{"formula": "CuAg2Sn4", "sg": "C2/m", "xc": "GGA-PBEsol", "ΔH_f [eV per atom]": 0.0}
{"formula": "In7Bi3As2Sb2", "sg": "R3m", "xc": "GGA-PBEsol", "ΔH_f [eV per atom]": 0.0}
{"formula": "TaPt3", "sg": "Fm-3m", "xc": "PBEsol+SOC", "ΔH_f [eV per atom]": -0.4}
{"formula": "MoRu4Al3", "sg": "Cmmm", "case": "Cmmm order with 42% unlike pairs", "xc": "GGA-PBEsol", "remark": "doubtful: it relaxed to a cell whose proportions differ from the given one's by over 8%", "ΔH_f [eV per atom]": -0.6}
{"formula": "CoNi3Cu4", "sg": "P4mm", "xc": "r²SCAN", "ΔH_f [eV per atom]": 0.0}
{"formula": "LiMgSc8Au2Zn4", "sg": "P2/m", "xc": "PET-OMat-S (machine-learned potential)", "ΔH_f [eV per atom]": -0.4}
{"formula": "Ta2NbW2Al4", "sg": "C2/m", "xc": "PET-OMAD-S (machine-learned potential)", "ΔH_f [eV per atom]": -0.1}
{"formula": "TiNi2Si6", "sg": "P-3m1", "xc": "MACE-MPA-0 (machine-learned potential)", "ΔH_f [eV per atom]": -0.3}
{"formula": "HfTiFe3As2", "sg": "R3m", "xc": "HSE", "ΔH_f [eV per atom]": -0.1}
{"formula": "Hf3Pt2NiSi3", "sg": "Imm2", "xc": "vdW-DF-cx", "remark": "doubtful: it includes the strain energy of another functional's geometry", "ΔH_f [eV per atom]": -0.9}
{"formula": "Sr3In2SnGe", "sg": "Imm2", "xc": "GGA-PBEsol", "ΔH_f [eV per atom]": -0.6}
{"formula": "CsSbCl6", "sg": "R-3m", "xc": "WC", "remark": "doubtful: it includes the strain energy of another functional's geometry", "ΔH_f [eV per atom]": -1.1}
{"formula": "Ba2PtFeZn6", "sg": "Fm-3m", "xc": "GGA-PBEsol", "ΔH_f [eV per atom]": -0.2}
{"formula": "VMo2Se6", "sg": "P-31m", "xc": "r²SCAN", "remark": "doubtful: it includes the strain energy of another functional's geometry", "ΔH_f [eV per atom]": -0.6}
{"formula": "SnSi4CGe4", "sg": "I-4m2", "xc": "WC", "remark": "doubtful: it includes the strain energy of another functional's geometry", "ΔH_f [eV per atom]": 0.3}
{"formula": "SrCa2Sc4O9", "sg": "R32", "xc": "MACE-MPA-0+D3(BJ) (machine-learned potential)", "ΔH_f [eV per atom]": -3.5}
{"formula": "Hf2MoCd", "sg": "P4/mmm", "xc": "revTPSS", "ΔH_f [eV per atom]": -0.1}
{"formula": "Ag2AlF5", "sg": "Immm", "xc": "LDA", "remark": "doubtful: it includes the strain energy of another functional's geometry", "ΔH_f [eV per atom]": -2.4}
{"formula": "Sc4PtAu2Ga", "sg": "R-3m", "xc": "GGA-PBEsol", "ΔH_f [eV per atom]": -0.9}
{"formula": "Cs2KMoBrCl5", "sg": "I4mm", "xc": "SevenNet-l3i5 (machine-learned potential)", "ΔH_f [eV per atom]": -1.6}
{"formula": "Mn2AgAl3", "sg": "P4/mmm", "xc": "SCAN+rVV10", "remark": "doubtful: it includes the strain energy of another functional's geometry", "ΔH_f [eV per atom]": -0.3}
{"formula": "LuZr8", "sg": "P6/mmm", "xc": "r2SCAN+SOC", "ΔH_f [eV per atom]": 0.0}
{"formula": "MgAg2Cd", "sg": "P4/mmm", "xc": "r²SCAN", "ΔH_f [eV per atom]": -0.1}
{"formula": "HfZr2PtAu2Al3", "sg": "Amm2", "xc": "optB88-vdW", "ΔH_f [eV per atom]": -0.8}